We ran GGA-PBEsol on Ni substituting for Si at the asymmetric 104° grain boundary (2 -3 5)/(-1 0 -1) in MnP-type NiSi (6.33 antisites per square nanometer, most stable of the structures examined) (remark: not checked against measurements; may depend on the cell's size) and found that its mean energy of segregation per antisite defect from a substitutional lattice site in bulk NiSi (negative if exothermic) is -1.33 eV.